Calculated properties

An In atom (bonded to 5 O at 2.02 to 2.18 Å) in amorphous InGaZnO4 generated with a cooling rate of 3 K/ps (undefected host, quenched structure no. 8) was studied in DFT-r2SCAN (remark: such values missed their lab check, which had only other elements; a learned potential made the glass), where its quadrupole coupling constant C_Q of ¹¹⁵In equals 352 MHz and its EFG asymmetry parameter η equals 0.69.